DFT results

Formula & Symmetry & Case & Theory & Remark & Ionization potential (IP) [eV] \\
\hline
SnSi2 & I4_1/amd, #141 & (101)-oriented surface, 4.0 Å layer with hydrogen surface passivation & PBE0 & - & 5.47 \\
MgSnSTe & R3m & (11-20) surface, 18.3 Å film & r²SCAN & - & 4.19 \\
CaTe & - & (110) film, about 9 Å thick, with Cd for the outermost Ca & PBE & - & 5.33 \\
MoTe2 & - & neutral Te vacancy in a sheet, 36-atom cell & PBEsol & - & 4.94 \\
CdCl2 (cadmium dichloride) & P-4m2, #115 & freestanding sheet, 2-layer stack & PBE+D3 & - & 7.85 \\
thortveitite-type zinc pyrovanadate & - & (110)-oriented surface, slab thickness = 10.1 Å & PBEsol & - & 7.55 \\
rucklidgeite (PbBi2Te4) & - & freestanding sheet, 1-layer & r2SCAN+rVV10 & - & 5.64 \\
scheelite thorium orthogermanate & - & (001)-oriented surface, slab thickness = 8.6 Å & LDA & - & 7.06 \\
2H-WSSe & P6_3mc, #186 & freestanding sheet, 1-layer & revTPSS & doubtful & 5.12 \\
MgGeN2 (magnesium germanium nitride) & P3m1, #156 & (11-20)-oriented surface, slab thickness = 4.9 Å & PBE+D3(BJ) & - & 5.04 \\
Al5P2As3 & R3m & (11-20) surface, 8.0 Å film & PBE+D4 & - & 5.50 \\
ScSbSe2Te & R3m, #160 & freestanding sheet, 1-layer & PBE+D3(BJ) & doubtful & 4.60 \\